Q: What does SCAN+rVV10 give for Ru4Zn3Sn in I4/mmm?
A: The volume is 13.9 Å3/atom.

Q: What does HSE06 give for NbPdNO in P4/nmm?
A: The D(E) averaged from about 0.2 eV below to about 0.2 eV above EF is 0.305 states/eV per atom.

Q: What does PBEsol give for Fe4GaAlN2 in P-6m2?
A: The magnetization M is 0.07 Bohr magnetons per atom.

Q: What does HLE16 give for ordered Tl2CTe2.5Se0.5 in C2?
A: The computed energy gap is 1.07 eV.